When gaseous AsMe2(SiMe3) (name: dimethyl(trimethylsilyl)arsine) is calculated with ωB97M-V//ωB97X-D3(BJ), the ΔE_relax (cation, neutral geometry → cation geometry) is -0.69 eV. When diffusion of subsurface F toward the Mo(111) surface (5.8 F/nm² adlayer (3/cell), weakest-bound atom, 2.15–4.3 Å deep → subsurface ≤ 2.15 Å deep, most stable site of each range, rest on the surface) is calculated with BEEF-vdW + harmonic transition-state theory on rescaled rev-vdW-DF2 geometries and vibrations (remark: not checked against measurements), the lg(k/s⁻¹) at 200 °C is 9.7, the lg(k/s⁻¹) at 300 °C is 10.3 and the lg(k/s⁻¹) at 400 °C is 10.7. We ran r2SCAN molecular dynamics on the recoil ejection of AlO from the surface of initially bare Al(110), then modified (added O: 4.4 per nm²) (kick along the outward normal to the group AlO as a whole with ligands that it shared with its neighbours, which has 1 Al-Al, 3 Al-O and 1 O-Al bonds to the surface and whose Al lies 0.94 Å below the highest atom, 0.90 nm² cell at 0 K, one trajectory after a recoil of 11.85 eV, the departing fragment being the kicked atoms with any ligands that hung on them, less any that have broken away) and found that its m_sph of the departing fragment at t = 108.25 fs is 0.00 μ_B, its m_sph of the departing fragment at t = 178.38 fs is 0.00 μ_B, its m_sph of the departing fragment at t = 206.05 fs is 0.04 μ_B, its m_sph of the departing fragment at t = 235.59 fs is 0.00 μ_B and its m_sph of the departing fragment at t = 259.22 fs is 0.00 μ_B. When In-site-doped In2O3 (Ia-3) with [Te]/([Te] + [In]) = 3.12% (9.5×10²⁰ cm⁻³) (periodic array of neutral dopants, site beside 6 O, at the undoped r2SCAN lattice, site symmetry 3) is calculated with DFT (r2SCAN) (remark: the same calculation in HSE06 missed its lab check; another form is close in energy, and other methods may prefer it), the relative shift in the optical (conductivity) effective mass caused by the spin–orbit interaction (undoped host, rigid-band model, matched electron concentration) is 0.0 %. We ran DFT (r2SCAN) on Li interstitial at the C-core 90° basal Shockley partial dislocation in SiC (P6_3mc, no. 186) (4H polytype, Burgers vector 1/3⟨1-100⟩, line along ⟨11-20⟩, glide plane (0001), core structure: glide set, with the single-period reconstruction, one defect per 12.3 Å of line) and found that its distance between lithium and its closest atom in the bulk, charge +1 is 1.89 Å and its Löwdin partial charge of Li in the bulk for the +1 charge state is 0.79 e. We ran DFT-PBEsol on the open [11-2] step on the (111) surface of Ni (Fm-3m, no. 225) (1 ML high, unreconstructed) (remark: not checked against measurements; fitted to a few narrow terraces) and found that its A in the step energy per length β(w) = β0 + A/w² (w = terrace width) is 146 meV Å. We ran DFT (r2SCAN) on an In atom (bonded to 5 O; to 6 O without the defect; 2.35 Å from the defect) at an O vacancy (charge +2; the missing O was bonded to 2 In and 2 Zn; nearest metals Zn at 1.8 Å, Zn at 2.0 Å, In at 2.4 Å, In at 2.4 Å and Ga at 3.1 Å) in amorphous phase of In-Ga-Zn-O with 5:1:3 cation stoichiometry (remark: not checked against measurements; a learned potential made the glass; includes a lasting rearrangement of the glass; without the cell's charged background, about 0.2 eV higher per unit of positive charge; with the core hole its sign may differ) and found that its initial-state In 1s binding energy relative to the average for indium in the defect-free film is 0.19 eV and its defect-induced initial-state shift in the In 1s binding energy of the same atom is 0.06 eV. When the band of the bend of OH bonded to Si (the 2nd highest in wavenumber of 3 such; 2 modes per cell) at the reacting site before the step O-H* + O-MoOCl3* → (O)2MoOCl2* + HCl (earlier: MoOCl4 binds at O-H and loses Cl as HCl) on amorphous SiO2 with 4.1 OH per nm² (1.5 nm² cell) is calculated with r2SCAN+rVV10 (remark: such values missed their lab check in r2SCAN+rVV10; one small patch, and a learned potential made the glass), the harmonic vibrational frequency of the band's lowest mode is 872 cm⁻¹ and the harmonic frequency ω of the band's highest-frequency mode is 884 cm⁻¹. We ran HSE06 on r2SCAN geometries on an O atom (bonded to 2 Ga and 1 Zn; 2.79 Å from the defect) at an O vacancy (charge +2; the missing O was bonded to 1 In and 2 Ga; nearest metals Ga at 2.4 Å, In at 2.5 Å, Ga at 2.5 Å, Zn at 2.9 Å and Zn at 3.3 Å) in amorphous In-Ga-Zn oxide (In:Ga:Zn = 1:3:2) (remark: such values missed their lab check; a learned potential made the glass) and found that its ¹⁷O QCC (C_Q) is 4.05 MHz. When an O atom (neighbours Zn at 2.05 Å (which has 4 O), In at 2.08 Å (5 O), In at 2.13 Å (5 O), Zn at 2.21 Å (4 O); 2.48 Å from the defect) at an O vacancy (charge +2; the missing O was bonded to 2 In and 1 Zn; nearest metals Zn at 2.2 Å, In at 2.3 Å, In at 2.4 Å, Zn at 2.7 Å and In at 3.0 Å) in amorphous phase of In-Ga-Zn-O with 3:1:2 cation stoichiometry is calculated with LAK on r2SCAN geometries (remark: such values missed their lab check; a learned potential made the glass; includes a lasting rearrangement of the glass), the ¹⁷O QCC (C_Q) is -2.36 MHz and the asymmetry parameter of the nuclear quadrupole interaction is 0.56. When one impact of a neutral 50 eV Ar atom on α-Al2O3(0001) surface with 15.3 nm⁻² bridging OH groups (incident at 0° to the surface normal, trajectory 1.44 Å from H (height 0.8 Å above the top) and 0.95 Å from a top-level O, 0 K slab, snapshot at peak projectile force) is calculated with r2SCAN+rVV10 on r2SCAN geometries (remark: not checked against measurements; one trajectory, not a mean), the relative potential energy (reference: substrate at rest, projectile far from the surface) is 12.29 eV. When the aqueous cleavage of the Ti-N bond of Ti(OH)3-NHTi(OH)3 (a cluster model of the oxidised surface of a nitride of Ti) by water (helped by NH3) (3 further explicit waters, etchant at 1 mol/L, hydrolysis) is calculated with ωB97M-V/C-PCM//B3LYP-D4 (remark: this method missed its lab check; the metal has fewer neighbors than in many solids, so may react far more easily than its film; the metal may hold too few waters; ωB97M-V's barriers on metals are below measured ones; forms with a further bridge, which can be much lower, were left out), the free energy of activation ΔG_act (25 °C, max. rise from reactants or any prior minimum) is 6.4 kJ/mol and the log10 of the pseudo-first-order Eyring rate constant per bond in s⁻¹ at 25 °C and 1 mol/L etchant is 11.7.